Computed values

formula & system & functional & remark & indium-115 quadrupolar coupling C_Q [MHz] & asymmetry parameter of the nuclear quadrupole interaction \\
\hline
amorphous In-Ga-Zn oxide (In:Ga:Zn = 4:2:3) & In atom (bonded to 6 O; 3.92 Å from the defect) at interstitial H (charge +1; as a hydroxyl; nearest metals In at 2.6 Å, In at 2.7 Å, Zn at 2.9 Å, In at 3.2 Å and In at 3.3 Å) & r2SCAN & such values missed their lab check, which had only other elements; a learned potential made the glass & -163 & 0.12 \\